Simulation summary

r2SCAN with HSE06 band edges predicts that H_P in ordered Ga0.25Al0.75P in P-43m (an ordered alloy) (remark: a charge may not be stable) has a lowest charge state that is stable of -2 e.
r2SCAN+rVV10 with HSE06 band edges predicts that Au_Hf in 1T-hafnium disulfide (remark: a charge may not be stable; a lower state may be missing; a further charge may be stable) has a lowest charge state that is stable of -3 e.
DD-RSH-CAM gives B_i in ordered In0.25Al0.75As in P-43m (an ordered alloy) (remark: a lower state may be missing; a further charge may be stable; this method missed its lab check) a lowest charge state that is stable of -1 e.
r2SCAN with HSE06 band edges gives Au_Al in ordered In0.25Al0.75P in P-43m (an ordered alloy) a lowest charge state that is stable of -2 e.
DD-RSH-CAM predicts that Ir_B in cubic boron arsenide in F-43m has a lowest charge state that is stable of -1 e.
r2SCAN with HSE06 band edges gives Ce_Al in ordered Ga0.125Al0.875N in Cm (an ordered alloy, on the 4b site with 4 N neighbours at a mean 1.89 Å) (remark: a charge may not be stable; not checked against measurements) a lowest charge state that is stable of -1 e.
hybrid DFT (HSE06) gives Mo on C's site in Si2CN4 in Aea2 (remark: the carriers may be the host's own; a charge may not be stable; a further charge may be stable) a lowest charge state that is stable of -3 e.